Computed values

| formula | system | functional | remark | Bader charge of N (ground state) [e] | Bader charge of N (with the core hole, counting its charge) [e] |
|---|---|---|---|---|---|
| amorphous Si3N4 with areal densities of 4.3 × 10¹⁴ NH2/cm² and 4.3 × 10¹⁴ NH/cm² | surface N atom (bonded to 2 H and Si, and to Zr of the adsorbate; donating 2 H bonds to N; 0.8 Å below the adsorbate-free surface's top heavy atom) beside intact adsorbed ZrCp(NMe2)3, surface coverage 0.86 nm⁻² | r2SCAN on r2SCAN+rVV10 geometries | one small patch, and a learned potential made the glass; the surface is metastable, as it has a lower form; partly dissociated, with a bond stretched by over 18%; a bond of the surface opens | -1.74 | -1.49 |